DFT results

monoclinic HfO2 (P21/c, #14), V_O–V_O, first O site 4-coordinate by Hf, mean 2.20 Å, second O site 3-coordinate by Hf, mean 2.08 Å, spin-only moments 1 μB (charge +1) and 0 μB (charge 0) by HSE06 => transition level above valence band (+1/0) 4.15 eV, transition level below conduction band (+1/0) 1.57 eV
α-Al2O3 (R-3c), Ta on Al's site, net spin 1 μB at charge -3 and 0 μB at charge -4, in a metastable form at charge -3 by HISS (remark: one charge is never the lowest (negative U); an unsure charge correction; this method missed its lab check) => transition level above valence band (-3/-4) 7.75 eV, transition level below conduction band (-3/-4) 1.69 eV